{"compound": "bis(1-dimethylamino-2-propoxo)copper adsorbed on α-cristobalite SiO2(101) with 4.9 single silanols per nm²", "system": "intact molecule, surface coverage 0.61 nm^-2", "method": "r2SCAN+rVV10", "remark": "this method missed its lab check", "E_ad (negative values indicate attraction to the surface) [eV]": -1.93}